Computed values

Al3MoO6 in R-3, (0001) surface by r2SCAN+U → ionisation energy 5.6 eV
Hg3W8S16 (mercury tungsten sulfide) in P-3m1 by HSE06 → calculated E_gap 1.6 eV
La3Cu2Sb4 (lanthanum copper antimonide) in I-42d, (211) facet by r²SCAN → surface energy 0.9 J/m2
Fe3NiAl4 in P4/mmm by r²SCAN → shear modulus μ 93 GPa, elastic modulus 226 GPa